Calculated properties

## orthorhombic Mn2Pt5Zn (space group Pbam), (100) face, 10.9-Å-thick slab
r²SCAN results
average distance from each atom to its closest neighbor: 2.625 Å
film thickness t from the outermost nuclear positions: 10.29 Å
minimum nearest-neighbour distance: 2.538 Å

## tetragonal La2PSb2Sc2 (space group I4/mmm), (100) face, 7.2-Å-thick slab
PBEsol results
vacuum work function: 3.35 eV

## β-molybdenum diboride (space group R-3m), vanadium on the Mo site, 1 out of 8
r²SCAN results
cell length a: 3.004 Å
c-axis lattice parameter: 20.78 Å
doped-site bond distance d_avg, averaged over the 10 nearest neighbours: 2.303 Å
relative variation of the volume per atom: -1.060 %

## Co5Fe, (010) thin film, ~10 Å thick, outermost Co replaced by Pt
PBEsol+DMFT results
maximum PM-phase persistent d-shell moment: 2.310 μ_B
largest unscreened (instantaneous) d-shell local moment: 2.626 μ_B

## HfPdAgAl (space group F-43m), Pb substituting for Al, 1 in 8
r²SCAN+SOC results
remark: doubtful: it includes the strain energy of another functional's geometry
energy of substitution: 1.20 eV

## rhombohedral IMo3Se3 (space group R-3), neutral vacant Mo site, 28-atom cell, chemical potentials of the pure elements
LDA results
remark: doubtful: it includes the strain energy of another functional's geometry
E_f: 2.24 eV

## double perovskite Ba2O6SbY, La on the Y site, 1 out of 4
r²SCAN results
energy of substitution: 1.25 eV

## MgGeP2 (space group I-42d)
HLE16 results
theoretical largest spacing between adjacent energy levels near the Fermi level: 2.123 eV
theoretical E_LUMO − E_HOMO: 2.123 eV
observed: MgGeP2 (sphalerite, F-43m): band gap = 2.0 eV

## monoclinic In4Ni3 (space group C2/m)
r²SCAN results
N(E) within ~0.2 eV of E_F: 0.523 states/eV per atom

## hexagonal Cu3Ge2Sr (space group P63/mmc), neutral interstitial Sr, supercell size: 36 atoms
HSE06 results
N(E) within ~0.4 eV of E_F: 0.319 states/eV per atom

## β-nickel diphosphate, (110) face, 5.0-Å-thick slab
HSE06 results
remark: not the ground state
average distance from each atom to its closest neighbor: 1.616 Å
film thickness t from the outermost nuclear positions: 3.906 Å
minimum nearest-neighbour distance: 1.513 Å

## BaGaAl (space group P-6m2)
PBEsol results
incompressibility: 40 GPa